C26H38CuN4O8 (P1, #1) by HSE06 -> computed least direct gap 4.62 eV